Within transition-state theory on r2SCAN+rVV10, the reaction H2O(g) → OH* + H* (dissociative adsorption) at two neighbouring top atoms (bare C and bare C) on otherwise H-passivated C(111) diamond surface (surface cell area 0.88 nm²) (remark: this method missed its lab check on barriers; a spin crossing wasn't calculated; a structure isn't fully relaxed; its electronic state is in doubt) is found to have a log10 of the reaction rate per free site in s⁻¹ from the gas at 1 Torr and 700 °C of 2.3, a log10 of the reaction rate per free site in s⁻¹ from the gas at 1 Torr and 900 °C of 2.5 and a log10 of the reaction rate per free site in s⁻¹ from the gas at 1 Torr and 1100 °C of 2.7.
Within transition-state theory on rev-vdW-DF2//r2SCAN+rVV10, the reaction O-H* + InMe3 → O-InMe2* + CH4 (first ligand exchange) on dried amorphous SiO2, with strained, exposed Si and 1.4 free OH per nm² (1.45 nm² cell) (remark: r2SCAN+rVV10 missed its lab check on barriers; one patch of a glass that a learned potential made) is found to have a log10 of the reaction rate per free site (s⁻¹) from the gas phase at 1 Torr and 200 °C of 4.0, a log10 of the reaction rate per free site (s⁻¹) from the gas phase at 1 Torr and 300 °C of 3.4 and a log10 of the reaction rate per free site (s⁻¹) from the gas phase at 1 Torr and 400 °C of 3.0.
Within transition-state theory on r2SCAN+rVV10, the etch step (*Si)(*SiH)2Si• + CF4(g) → (*Si)(*SiH)2SiF + CF3(g) (the dangling bond taking F from CF4) on H/Si(110) at a coverage of one H on every top-layer Si atom (1.25 nm² supercell) (remark: this method missed its lab check on barriers; semilocal DFT tends to lower or remove radicals' barriers) is found to have a log10 of the reaction rate per free site in s⁻¹ from the gas phase at 1 Torr and 25 °C of -15.9, a log10 of the reaction rate per free site in s⁻¹ from the gas phase at 1 Torr and 250 °C of -7.6, a log10 of the reaction rate per free site in s⁻¹ from the gas phase at 1 Torr and 600 °C of -2.9, a log₁₀[k(25 °C)/s⁻¹] for reaction from the adsorbed complex of -7.8 and a log₁₀[k(250 °C)/s⁻¹] for reaction from the adsorbed complex of 1.1.
Within transition-state theory on RPBE//r2SCAN+rVV10, the etch step (*Ge)GeH2F + HF(g) → *GeH + GeH2F2(g) (HF breaking the last Ge-Ge back bond) on Ge(111), with one H on each top Ge atom (1.25 nm² cell) (remark: r2SCAN+rVV10 missed its lab check on barriers) is found to have a log10 of the reaction rate per free site in s⁻¹ from the gas phase at 1 Torr and 25 °C of -23.6, a log10 of the reaction rate per free site in s⁻¹ from the gas phase at 1 Torr and 250 °C of -12.3, a log10 of the reaction rate per free site in s⁻¹ from the gas phase at 1 Torr and 600 °C of -6.2 and a log₁₀[k(25 °C)/s⁻¹] for reaction from the adsorbed complex of -15.8.
Within transition-state theory on r2SCAN+rVV10, the reaction SiH2Cl2(g) + H* → SiH2Cl* + HCl(g) (exchange with a surface group; the molecule's Si atom gives one of its own H atoms to the leaving group, and takes the surface's) at a surface Si atom on 4H-SiC(11-20) with hydrogen surface termination (1.07 nm² surface cell) (remark: not checked against measurements; a lower path may exist) is found to have a log10 of the reaction rate per free site (s⁻¹) from the gas phase at 1 Torr and 1100 °C of -5.5, a log10 of the reaction rate per free site (s⁻¹) from the gas phase at 1 Torr and 1350 °C of -4.0 and a log10 of the reaction rate per free site (s⁻¹) from the gas phase at 1 Torr and 1600 °C of -2.9.
The etch step Cl2(g) → 2 Cl (together on the site's own Si), with the surface's Ge-Si (the named bond) and Si-Cl parted, and Ge-Cl formed (the first reaction of Cl2 near the Si-Ge back bond of (*Ge)(*Si)SiCl2; once the site has reacted with 1 Cl2) on Si0.5Ge0.5(100)-(2×1), with one Cl on each dimer atom (1.22 nm² cell) was studied in transition-state theory on HSE06-D3(BJ)//r2SCAN+rVV10 (remark: r2SCAN+rVV10 missed its lab check on barriers; a higher saddle may lie on the way; another bond may react more easily; includes the strain of a crowded layer; one random arrangement of the alloy), where its log10 of the reaction rate per free site (s⁻¹) from the gas at 1 Torr and 25 °C equals -9.7, its log10 of the reaction rate per free site (s⁻¹) from the gas at 1 Torr and 250 °C equals -4.5, its log10 of the reaction rate per free site (s⁻¹) from the gas at 1 Torr and 600 °C equals -1.6, its log10 of the rate coefficient in s⁻¹ for crossing the activation barrier from the adsorbed state, 25 °C equals -3.5 and its log10 of the rate coefficient in s⁻¹ for crossing the activation barrier from the adsorbed state, 250 °C equals 3.0.
Within transition-state theory on HSE06-D3(BJ)//r2SCAN+rVV10 with a CCSD(T) cluster correction, the reaction N-SiF3* + NH3 → N-SiF2(NH2)* + HF (co-reactant's ligand exchange; following N-H* + SiF4 → N-SiF3* + HF; the grafted Si is bonded to one NH of the surface) on β-Si3N4(0001) terminated with 6.0 NH2 and 6.0 NH groups per nm² (1.50 nm² surface cell) (remark: r2SCAN+rVV10 missed its lab check on barriers; the products lie above the transition state) is found to have a log10 of the reaction rate per free site (s⁻¹) from the gas phase at 1 Torr and 100 °C of -5.9, a log10 of the reaction rate per free site (s⁻¹) from the gas phase at 1 Torr and 200 °C of -4.4, a log10 of the reaction rate per free site (s⁻¹) from the gas phase at 1 Torr and 300 °C of -3.4, a log10 of the reaction rate per free site (s⁻¹) from the gas phase at 1 Torr and 400 °C of -2.7, a log10(k_f/s⁻¹) at 100 °C starting from the adsorbed pre-reaction complex of 1.1 and a log10(k_f/s⁻¹) at 200 °C starting from the adsorbed pre-reaction complex of 3.6.